First-principles data

ordered Cd0.5Hg0.5S0.5Se0.5 [P3m1, no. 156], tellurium replacing sulfur (next to 4 Cd), substituted fraction x = 1/9 by BEEF-vdW (remark: doubtful: it includes the strain energy of another functional's geometry) → substitution energy 0.5 eV